amorphous Hf56La35Si9 oxide
functional: r2SCAN+rVV10
remark: a learned potential made the glass; this method failed its lab check; its conductivities tend to be low
Allen-Feldman thermal conductivity at 300 K: 0.745 W/(m K)
thermal diffusivity at 300 K: 0.321 mm²/s

glassy nickel-titanium-nitrogen (50 at.% Ni, 28 at.% Ti and 22 at.% N)
functional: r²SCAN
remark: a learned potential made the glass; the alloy has partly unmixed; some cells are partly ordered; this method failed its lab check
total thermal conductivity (100 K): 1.73 W/(m K)
total thermal conductivity (150 K): 2.48 W/(m K)
total thermal conductivity (200 K): 3.16 W/(m K)
total thermal conductivity (250 K): 3.80 W/(m K)
total thermal conductivity (400 K): 5.68 W/(m K)
total thermal conductivity (500 K): 6.92 W/(m K)